We ran GGA-PBEsol on Mo2Co (I4/mcm) and found that its net magnetic moment is 0.00 μB/atom.
When C (carbon) (Fd-3m) is calculated with r²SCAN+rVV10, the net magnetic moment is 0.00 μB/atom.
When BiScGeTe4 (Pnma) is calculated with r²SCAN, the net magnetic moment is 0.00 μB/atom.
When Ca2AgO3 (Aem2) is calculated with r²SCAN, the net magnetic moment is 0.00 μB/atom.
When Cu2CdSiSe3S (Cm) is calculated with r²SCAN, the net magnetic moment is 0.00 μB/atom.
We ran r²SCAN on Zr6TaSbO17 (Ima2) and found that its net magnetic moment is 0.00 μB/atom.
When Tl4CaO3 (R-3m) is calculated with r²SCAN, the net magnetic moment is 0.00 μB/atom.
When Li2Ti5Mo3O20 (Pnc2) is calculated with r²SCANh, the net magnetic moment is 0.00 μB/atom.
When TlMn4O8 (Cm) is calculated with r²SCAN (remark: the magnetic order is undecided), the net magnetic moment is 0.08 μB/atom.
We ran r²SCAN on BeHfN2 (P3m1) and found that its net magnetic moment is 0.00 μB/atom.
We ran r²SCAN on Tl5Fe8Te10 (I4/m) and found that its net magnetic moment is 0.00 μB/atom.
When BaMgCdSb2 (Pnma) is calculated with rev-vdW-DF2, the net magnetic moment is 0.00 μB/atom.
We ran GGA-PBEsol on MoTc2Ga (Fm-3m) and found that its net magnetic moment is 0.00 μB/atom.
When BaLa2NbN4F (I4/mcm) is calculated with r²SCAN, the net magnetic moment is 0.00 μB/atom.
We ran r²SCAN+rVV10 on ScAlBr6 (C2) and found that its net magnetic moment is 0.00 μB/atom.
We ran r²SCAN on ScTiCu3 (I4mm) and found that its net magnetic moment is 0.21 μB/atom.